Formula  Symmetry  Functional  Result
ordered Cd0.5Hg0.5S0.25Se0.5Te0.25  Amm2, orthorhombic  PET-OMat-S (machine-learned potential)  shear modulus (Hill average) 13.75 GPa; Young's modulus (Hill average) 37.11 GPa; Poisson's ratio (Hill average) 0.349; longitudinal speed of sound in a polycrystal 3.062 km/s; transverse speed of sound in a polycrystal 1.474 km/s; elastic Debye temperature 157.1 K
NaHg2GaTe4  I-42m  HLE17  hole mass (harmonic mean over directions) 0.239 m_e